crystal & case & functional & remark & result \\
\hline
clean a-HfO2 surface & reaction C4H9S* → C4H8 + S* + H* at a full inhibitor layer of butanethiol (bound by BuSH → C4H9S* + H*; 0.8 per nm²), slab cell with a surface area of 1.19 nm² & transition-state theory on r²SCAN+rVV10 & this method missed its lab check on layers' densities and losses; one patch of a glass that a learned potential made & Arrhenius activation energy for the forward reaction (250 °C) 2.31 eV; forward log10 A (A in s⁻¹, 250 °C) 13.4; log10 of the forward rate constant in s⁻¹ at 250 °C -8.8; log10 kr (reverse reaction, kr in s⁻¹) at 250 °C -3.4; Arrhenius activation energy for desorption of the gaseous product at 250 °C 0.48 eV; log10(A_des / s⁻¹) for the gaseous product at 250 °C 16.3 \\
bare Mo(110) & reaction C2H5S* → C2H5* + S* at a full inhibitor layer of diethyl disulfide (bound by Et2S2 → 2 C2H5S*; 2.6 per nm²), 1.54 nm² cell & transition-state theory on r²SCAN+rVV10 & this method missed its lab check on layers' densities and losses; with estimated vibrations & Arrhenius activation energy for the forward reaction (250 °C) 0.46 eV; forward log10 A (A in s⁻¹, 250 °C) 13.2; log10 of the forward rate constant in s⁻¹ at 250 °C 8.8; log10(r_fwd / s⁻¹) per site at 250 °C, reverse reaction neglected 8.8 \\